Compound & Theory & Remark & Migration barrier of the pair of substitutional Ar and a vacancy on Rh sites [eV] \\
\hline
argon diffusion in bulk face-centered cubic rhodium & r2SCAN meta-GGA & this method missed its lab check & 2.35 \\